In experiments on unstrained Ir (fcc, Fm-3m), the resistivity is 4.7 μΩ cm (298 K). With r²SCAN, we obtain for fcc Ir (space group Fm-3m) (+3.6% uniaxial strain along [001]) a ρ(300 K) of 5.5 μΩ·cm.